First-principles data

According to MACE-MPA-0 (machine-learned potential), a 2D sheet of AlFeP2S6 (remark: doubtful: the cell and its end members may not have kept one structure) has an E_mix (reference: FePS3 and AlPS3 sheets of the same type) of -16.04 meV atom⁻¹.
According to PBEsol, YScAlN3 (P3m1) has a V/N of 11.2 Å3/atom.
At the PBE+D3 level, monoclinic ordered In0.8Ga0.2P0.4Sb0.6 (Cm) shows a V/N of 30.5 Å3/atom.
According to PBEsol, Al substituting for Sn in zinc-blende SnC (F-43m) (1 in 16) has a ΔE_sub of -0.63 eV.
At the PBE level, the (110) surface plane of tetragonal HfTi2N2O (I4mm) (4.3 Å thin film) shows a mean density of states in a window of roughly ±0.2 eV centred on E_F of 0.507 states/eV per atom.
At the PBEsol level, a neutral Zr vacancy in a sheet of HfZrO3Te (24-atom cell) shows a thickness between the outermost atoms of 5.770 Å, an average outward relaxation of the first-neighbor shell around the defect of 0.133 Å and a largest displacement of a host atom of 0.239 Å.
At the LDA level, the (110) surface of thortveitite (Sc2Si2O7) (C2/m) (10.1 Å film) shows an E_vac − E_VBM of 7.52 eV.
At the PBE+D3 level, a sheet of SnGeBi4Te8 (Cm) (2 layers) (remark: doubtful) shows a workfunction of 5.11 eV.